Calculations on the (012) face of IrGe4As3 (space group P1, No. 1) with r2SCAN+rVV10 (remark: may be polar) yield an E_surf of 1.23 J/m^2.
With DFT-r2SCAN, we obtain for the (101) face of NbRh (space group P4/mmm, No. 123) an E_surf of 2.38 J/m^2.
Calculations on the (151) face of V3Ni9Cu2 (space group Cmmm, No. 65) with DFT-r2SCAN yield an E_surf of 2.52 J/m^2.
With DFT-r2SCAN, we obtain for the (001) face of Sc2ZrNi2 (space group C2/m, No. 12) an E_surf of 0.98 J/m^2.
Calculations on the (11-20) face of Li2CdTe2 (space group P3m1, No. 156) with r2SCAN+rVV10 yield an E_surf of 0.46 J/m^2.
Calculations on the (010) surface of Ti2TaO2N (space group Amm2) with DFT-r2SCAN yield an E_surf of 2.05 J/m^2.
Calculations on the (101) face of TiW2Au (space group P42/mmc, No. 131) with DFT-r2SCAN yield an E_surf of 2.59 J/m^2.
Calculations on the (21-30) face of wurtzite MgTe with DFT-r2SCAN yield an E_surf of 0.36 J/m^2.
With DFT-r2SCAN, we obtain for the (0001) surface of MgPa2O6 (space group P-31m) an E_surf of 0.11 J/m^2.
With r2SCAN+rVV10, we obtain for the (101) face of Pb2Sn7Te10 (space group P4/mmm, No. 123) an E_surf of 0.33 J/m^2.
With DFT-r2SCAN, we obtain for the (11-1) surface of Bi3GeVMoO12 (space group Cc) an E_surf of 0.51 J/m^2.
Calculations on the (213) face of MgRh2IrGaGe (space group Pnma, No. 62) with DFT-r2SCAN yield an E_surf of 1.30 J/m^2.
With r2SCAN+rVV10, we obtain for the (010) face of In7SiCAs7S32 (space group P1, No. 1) an E_surf of 0.37 J/m^2.
With DFT-r2SCAN, we obtain for the (20-21) surface of HfTi2N3 (space group P63/mmc) an E_surf of 2.04 J/m^2.
With DFT-r2SCAN, we obtain for the (01-12) face of LaZr2N3 (space group P-3m1, No. 164) an E_surf of 1.29 J/m^2.
Calculations on the (001) surface of Li3Ta8Ir8Al3Sn5 (space group Cm) with DFT-r2SCAN (remark: may be polar) yield an E_surf of 2.35 J/m^2.
Calculations on the (110) face of Ga8Al7PbAs16 (space group Fmm2, No. 42) with DFT-r2SCAN (remark: perhaps lowered by a distortion) yield an E_surf of 0.86 J/m^2.
With DFT-r2SCAN, we obtain for the (11-1) face of Sr4Zn2TaSbO10F2 (space group Cm, No. 8) an E_surf of 1.03 J/m^2.
With DFT-r2SCAN, we obtain for the (010) face of CrTiO5 (space group Cc, No. 9) (no spin) an E_surf of 0.60 J/m^2.
Calculations on the (02-21) surface of Hg (space group R-3m) with DFT-r2SCAN yield an E_surf of 0.27 J/m^2.
With DFT-r2SCAN, we obtain for the (0001) face of InGaO2 (space group R-3m, No. 166) an E_surf of 0.54 J/m^2.
Calculations on the (11-20) face of Tb6FeSb2 (space group P-62m, No. 189) with DFT-r2SCAN yield an E_surf of 0.95 J/m^2.
Calculations on the (120) face of ScGa3N4 (space group Pmn21, No. 31) with DFT-r2SCAN yield an E_surf of 1.75 J/m^2.
With DFT-r2SCAN, we obtain for the (211) face of B2 MgPd an E_surf of 1.37 J/m^2.